DFT results

1. 2H-lanthanum(II) bromide: PBE+D3(BJ) density of states within about 0.2 eV of the Fermi level 1.441 states/eV per atom
2. triclinic ordered PbAl0.5Ga1.5O4 (space group P1): PBEsol (remark: doubtful) hole mass (harmonic mean over directions) 1.465 m_e
3. ZrTi3N4 (space group C2/m), (010) surface, 7.6 Å film: r2SCAN+D3(BJ) density of states within about 0.2 eV of the Fermi level 0.490 states/eV per atom
4. O3-NaTiO2 (space group R-3m), neutral Ti vacancy, 28-atom cell: PBE density of states within about 0.4 eV of the Fermi level 0.275 states/eV per atom, spin polarisation near the Fermi level 50.71 %, largest spin moment on one atom 0.428 μB
5. trigonal Ce2LaO3 (space group P-3m1), Vac_O[0] (next to 6 Ce), pure-element reservoirs, 24-atom supercell: MACE-MPA-0 (machine-learned potential) defect formation energy 6.9 eV
6. zinc-blende InAs (space group F-43m): PBEsol0 computed widest gap near the Fermi level 0.887 eV, computed gap between filled and empty levels 0.887 eV [expt.: band gap 0.36 eV (zinc blende)]
7. HfZrTi2N4 (space group I-4m2), neutral N vacancy (next to 2 Hf, 3 Ti and 1 Zr), 32-atom cell, from the pure elements: PBEsol (remark: doubtful: it includes the strain energy of another functional's geometry) defect formation energy 3.8 eV
8. Fe3Ni2 (space group C2/m), (100) surface, 11.3 Å film: AM05 net moment 1.8 μB per atom